Calculated properties

[HSE06] a Si dangling bond (backed by two Si and one O) near the interface of Al-doped HfO2/SiO2 on Si(001), 0.5 Å into the Si from interface 4, the lower (001) face of Si against SiO2 (remark: one site in one model; this method failed its lab check): optical (vertical) transition level ε_opt(-1→0) above the valence band edge of Si = 0.57 eV, relaxation energy after the vertical transition from charge -1 to 0 = 0.56 eV, ΔQ between the relaxed geometries of charge states 0 and -1 = 3.2 amu^½ Å
[HSE06] N-vacancy defect near the interface between Si3N4 and Si(001), 0.2 Å into the amorphous Si3N4 from interface 2, at a site bonded to 3 Si (remark: one site in one model; this method missed its lab check): optical (vertical) transition level ε_opt(0→-1) above the valence band edge of Si = 1.23 eV, relaxation energy after the vertical transition from charge 0 to -1 = 0.52 eV, optical (vertical) transition level ε_opt(-1→0) above the valence band edge of Si = 0.27 eV, relaxation energy after the vertical transition from charge -1 to 0 = 0.44 eV, ΔQ between the relaxed geometries of charge states 0 and -1 = 1.9 amu^½ Å
[HSE06] SiO2 on Si(001), Si dangling bond (backed by three Si, a centre of the Pb family) near the interface, 1.0 Å into the Si from interface 1 (remark: one site in one model; this method failed its lab check): optical (vertical) transition level ε_opt(0→-1) above the valence band edge of Si = 1.16 eV, relaxation energy after the vertical transition from charge 0 to -1 = 0.38 eV, optical (vertical) transition level ε_opt(-1→0) above the valence band edge of Si = 0.27 eV, relaxation energy after the vertical transition from charge -1 to 0 = 0.50 eV, ΔQ between the relaxed geometries of charge states 0 and -1 = 3.0 amu^½ Å
[HSE06] Si(001)/Si2N2O interface, Si dangling bond (backed by three Si, a centre of the Pb family) near the interface, 0.9 Å into the Si from interface 1 (remark: one site in one model; this method failed its lab check): optical (vertical) transition level ε_opt(+1→0) above the valence band edge of Si = 0.32 eV, relaxation energy after the vertical transition from charge +1 to 0 = 0.19 eV, optical (vertical) transition level ε_opt(0→+1) above the valence band edge of Si = -0.09 eV, relaxation energy after the vertical transition from charge 0 to +1 = 0.22 eV, ΔQ between the relaxed geometries of charge states +1 and 0 = 1.7 amu^½ Å
[HSE06] a Si vacancy near the interface of Si4O5N2 on Si(001), 5.0 Å into the Si from interface 2, at a site bonded to 4 Si (remark: one site in one model; one charge is only metastable; the defect moves or rebonds away from this site; the carrier is trapped on other atoms nearby; this method missed its lab check; includes rebonding): optical (vertical) transition level ε_opt(-2→-1) above the valence band edge of Si = 1.18 eV, ΔQ between the relaxed geometries of charge states -1 and -2 = 4.8 amu^½ Å